Computed values

HSE06-D3(BJ)//r2SCAN+rVV10 gives the reaction Co* + 2 Hacnac(g) → Co vacancy holding 2 H + Co(acnac)2(g) (acnac = 4-iminopent-2-en-2-olate) at a top Co atom (originally bonded to 5 O) on bare CoO(100) (1.42 nm² cell) (remark: r2SCAN+rVV10 missed its lab check on which materials etch; a structure isn't fully relaxed; another spin state is close in energy; its electronic state is in doubt) a net reaction energy per atom removed of 0.09 eV.